With GFN1-xTB (tight binding), we obtain for ordered In$_{0.5}$Ga$_{0.25}$Al$_{0.25}$N (space group Cm) an energy of mixing from Ga3AlN4 and In3AlN4 in the Cm structure of -34.42 meV/atom.